Simulation summary

Formula & System & Theory & Remark & Infrared intensity (per cell, summed over both in-plane directions) [km/mol] \\
\hline
α-cristobalite SiO$_2$(101) slab bearing 4.9 single silanols (≡Si-OH) per square nanometer of surface & band of the rock of CH3 bonded to C (mixed with the wag of CH2 bonded to C and Si; one mode per cell) at the reacting site after the step O-H* + Si(nPr)(OMe)3 → O-Si(nPr)(OMe)2* + MeOH, 1.6 nm² cell & PBEsol & not checked against measurements; the product may have lower forms; rough, from few k-points & 3.1 \\